Computed values

Li2S2SeSn (space group Cmc21)
functional: strained cells' levels (r²SCAN, without spin-orbit coupling)
valence-band deformation potential: 1.8 eV

Hf4N3 (space group R3m)
functional: PBEsol
remark: the magnetic order is undecided
magnetization M: 0.09 μ_B/atom

LuSnSbO6 (space group P312)
functional: HSE06
theoretical min. direct gap: 4.93 eV
mass per unit volume: 7.41 g/cm^3
ΔE vs. competing phases: 18 meV atom⁻¹

Au2LaPt (space group C2/c)
functional: r2SCAN
E_f: -0.85 eV per atom

Ag2GeMgS4 (space group I-4)
functional: r²SCAN's bands fitted to HSE06's (with spin-orbit coupling)
input bandgap (HSE06+SOC): 2.44 eV

AlPSeZn (space group R3m)
functional: Boltzmann equation in r²SCAN+rVV10
wave-like tunneling fraction of the lattice thermal conductivity at 300 K from the Boltzmann transport equation with r2SCAN: 0.29 %
lattice thermal conductivity anisotropy κ_max/κ_min at 300 K (dispersion-corrected r2SCAN): 1.3
lattice thermal conductivity along the least conductive direction at 300 K (dispersion-corrected r2SCAN): 20.96 W/m-K
mean relative phonon linewidth at 300 K (dispersion-corrected r2SCAN): 0.7 %
average lattice thermal conductivity at 300 K from the Boltzmann transport equation with r2SCAN: 25.13 W/m-K

In2Ge2O7 (space group P21/c)
functional: r2SCAN
theoretical bandgap: 2.65 eV
experimental value: In2Ge2O7 (C2/m): band gap = 4.43 eV

ClS4Sb3(100) (space group C2/m)
functional: r2SCAN
surface energy γ: 0.04 J m-2

KCu2TaS4 (space group Ama2)
functional: r2SCAN
bulk modulus B_0: 24 GPa

SrLaMgRuO6 (space group P21)
functional: r2SCAN
maximum atomic magnetic moment μ_max: 1.52 μ_B
saturation magnetic polarisation J_s: 0.00 T
min(E_non-FM) − E_FM: -31 meV per magnetic atom

Al7Co2Fe2 (space group I4/mmm)
functional: r2SCAN
bulk modulus B_0: 162 GPa

Be2N3P (space group Cmc21)
functional: at 0 K, r²SCAN
max. clamped EO coefficient r_ij: 0.81 pm/V
largest clamped electro-optic figure of merit n³r/ε with ε along the field: 0.81 pm/V
maximum clamped electro-optic figure of merit n³r: 7.64 pm/V

ordered ZnSiAs0.5P1.5 (space group C2)
functional: r²SCAN+rVV10
modulus of rigidity (G): 57 GPa
Young's modulus (Y): 141 GPa

MnSiY (space group Pnma)
functional: r2SCAN
magnetization M: 0.00 μ_B/atom

GaGe2LiSe6(010) (space group Cc)
functional: r2SCAN
remark: perhaps lowered by a distortion
surface energy γ: 0.40 J m-2

As2BaGa2O7 (space group Pnma)
functional: r2SCAN
mass per unit volume: 4.42 g/cm^3
ΔE vs. competing phases: 3 meV atom⁻¹
E_coh per atom: 4.80 eV per atom